formula; space group; system; theory; remark; result
amorphous oxide of Ga and Zn in the atomic ratio 1:2; -; Zn atom (bonded to 4 O at 1.94 to 2.05 Å), undefected host, quenched structure no. 7; r²SCAN with semicore states; "such values missed their lab check; a learned potential made the glass"; C_Q (e²qQ/h) of ⁶⁷Zn -18.6 MHz
hydroxylated monoclinic HfO2(-111), with 2.3 terminal OH and 2.3 bridging OH per nm²; -; "surface O atom (bonded to 3 Hf, and to Zr of the adsorbate; 1.4 Å below the adsorbate-free surface's top heavy atom) beside the adsorbed product of the step O-H* + O-Zr(NMe2)3* → (O)2Zr(NMe2)2* + HNMe2 (earlier: Zr(NMe2)4 binds at O-H and loses NMe2 as HNMe2), coverage 0.76 per nm²"; PBEsol ΔSCF on r²SCAN+rVV10 geometries; "its lab check passed, but had no case like this; the product may have lower forms"; "O 1s core ionization energy (relative to the vacuum level of the surface with no adsorbate, calibrated using one experimental peak) 534.95 eV; binding energy offset of the oxygen 1s photoemission peak from the substrate's own peak -0.40 eV"
amorphous oxide of In and Zn in the atomic ratio 1:5; -; "Zn atom (bonded to 4 O; 3.30 Å from the defect) at interstitial H (charge -1; as H on metal; nearest metals Zn at 1.6 Å, Zn at 1.9 Å, Zn at 2.1 Å, Zn at 3.0 Å and Zn at 3.1 Å)"; r2SCAN meta-GGA; "not checked against measurements; a learned potential made the glass; usually not the lowest form at this charge; without the cell's charged background, about 0.2 eV higher per unit of positive charge; with the core hole its sign may differ"; "initial-state Zn 1s binding energy relative to the average for zinc in the defect-free film -0.38 eV; initial-state zinc 1s core-electron binding energy minus that of the same atom without the defect -0.29 eV"
Zn4SeS3; P-43m; iodine dopant on a selenium site (ISe), atomically ordered alloy; r2SCAN meta-GGA; -; Bader charge on I for defect charge state q = +1 -0.40 e
free-standing HfO2 slab (parent phase: monoclinic P21/c, orientation: (-111), cation layers: 6); -; 2 Hf of the second cation layer replaced by Sc, with 1 O vacancy, per 44 Å² cell, no adsorbates; r²SCAN on r²SCAN+rVV10 geometries; "not checked against measurements; includes a move of the O vacancy to the surface"; "scandium dissolution energy (bixbyite Sc2O3 in, monoclinic HfO2 out) 0.451 eV per Sc; change in vacuum-level discontinuity on dopant incorporation (surface near the dopants minus remote surface) -0.73 eV"
AlN(0001) with NH3 adsorbed on a quarter of the first-layer Al atoms and NH2 on all the others; -; "C atom (bonded to 3 H and C; one of 3 alike) of intact adsorbed AlEt3, coverage = 1.00/nm2"; r²SCAN on r²SCAN+rVV10 geometries; the slab has an unscreened polarization field; "C Bader charge (ground state) 0.04 e; QTAIM charge of C in the presence of the core hole, including the hole's charge -1.07 e; Bader electrons gained by the adsorbate upon core-hole creation (overestimates the charge transfer) 0.08; max–min spread in initial-state C 1s chemical shifts among like atoms 0.15 eV"
self-trapped holes (a peroxide at charge +2) in amorphous In-Ga-Zn oxide (In:Ga:Zn = 2:3:1); -; on atoms at most a few Å from an O site at the VB maximum, starting bond distances to Ga/Zn/In = 1.86/1.88/2.06 Å; HISS; "a learned potential made the glass; not checked against measurements, and a related check on crystals missed; a single hole may be bound too weakly; one site in one model; a lower form of another sort isn't counted"; "transition level ε(+2/+1) measured down from the CBM 1.66 eV; transition level ε(+2/+1) measured from the VBM 1.90 eV"
amorphous oxide of Ga and Zn in the atomic ratio 1:5; -; "O atom (bonded to 4 Zn; 3.08 Å from the defect) at an O vacancy holding one H (charge +1; as H on metal; the missing O was bonded to 1 Ga and 2 Zn; nearest metals Zn at 1.7 Å, Zn at 1.9 Å, Ga at 2.4 Å, Zn at 2.8 Å and Zn at 2.8 Å)"; LAK on r²SCAN geometries; "such values missed their lab check; a learned potential made the glass"; ¹⁷O quadrupolar coupling constant C_Q -1.66 MHz